Simulation summary

At the DFT (LDA) level, AlGaTe2 (Cm) (+3% biaxial strain in the (001) plane, other dimensions held) shows a calculated band-gap energy of 0.42 eV.